Calculated properties

compound	space group	case	method	remark	calculated band gap E<sub>g</sub> [eV]
Ni<sub>7</sub>Ge	#187	+2.4% (0001) biaxial strain	HISS	doubtful: the cell isn't fully relaxed	0.00